Crystal & Space group & System & Functional & Average change in bond distances from the unrelaxed bulk cut to the optimized geometry [%] & Largest center-to-center distance between atoms across the nanowire [angstrom] \\
\hline
cubic tantalum(IV) carbide & No. 225 & isolated [100] wire in vacuum, 0.62 nm in diameter,, Ta$_6$C$_6$ per period, 12 atoms in total & r²SCAN & -1.7 & 5.0 \\